First-principles data

DFT (PBEsol) run on monoclinic Ge3C5 in Cm, no. 8 (remark: doubtful: the cell and its end members may not have kept one structure) finished: ΔE_mix vs. P63/mmc Ge and P63/mmc C = 701.6 meV atom⁻¹